Calculations on NiTi(PO4)2 (#11) with r2SCAN+U (remark: without LO-TO splitting) yield a highest Γ-point phonon frequency of 1272 cm-1.

With r2SCAN, we obtain for β-Li3BN2 (remark: without LO-TO splitting) a highest Γ-point phonon frequency of 1770 cm-1.

With r2SCAN+rVV10, we obtain for GaSiTe3 (#162) (remark: without LO-TO splitting) a highest Γ-point phonon frequency of 488 cm-1.

Calculations on Y6Pt13Ga4 (Im-3m) with r2SCAN (remark: without LO-TO splitting) yield a highest Γ-point phonon frequency of 236 cm-1.

Calculations on MnIn2F8 (C2/m) with r2SCAN+U (remark: without LO-TO splitting) yield a highest Γ-point phonon frequency of 571 cm-1.